Calculated properties

formula & space group & system & method & remark & surface energy [J/m²] \\
\hline
CrB-type nickel monoboride & - & (0 0 1) face, 6.0 Å film & DFT-LDA & doubtful: it includes the strain energy of another functional's geometry & 3.02 \\
GaCaGeH & P3m1 & (11$\bar{2}$0) face, 4.2 Å film & LAK & doubtful: it includes the strain energy of another functional's geometry & 0.72 \\